Calculated properties

crystal & symmetry & system & expt. & functional & remark & result \\
\hline
MgBeSn2As4 & I-4, no. 82 & - & - & HSE06 hybrid DFT & - & theoretical band gap 1.2 eV \\
ZnMoO4 & C2/c, no. 15 & - & ZnMoO4 (P-1): formation enthalpy = -1.9687 eV/atom & DFT-LDA & doubtful: it includes the strain energy of another functional's geometry & formation energy from the elements -2.1 eV atom⁻¹ \\
LaYO3 & P-6m2, no. 187 & - & - & GGA-PBEsol & - & formation energy from the elements -3.3 eV atom⁻¹ \\
Ni2CuGa & P4/mmm & +6.75% shear strain between [110] and [001] & - & r²SCAN+SOC & - & DOS near EF (about ±0.2 eV) 0.326 states/eV per atom; E_strain 20.53 meV/atom; shear stress σs 8.534 GPa \\
Mn4RhAu3 & I4/mmm, no. 139 & - & - & GGA-PBEsol & not the ground state & formation energy from the elements 0.1 eV atom⁻¹ \\
Mg3Y3ZnSi2 & P-62m, no. 189 & - & - & DFT-LDA & doubtful: it includes the strain energy of another functional's geometry & formation energy from the elements -0.5 eV atom⁻¹ \\
MgMoAu2 & P4/mmm & - & - & PET-OMat-S (machine-learned potential) & - & incompressibility 125 GPa \\
Zr2NiSi2 & P4/mbm & - & - & DFT-LDA & doubtful: it includes the strain energy of another functional's geometry & formation energy from the elements -0.9 eV atom⁻¹ \\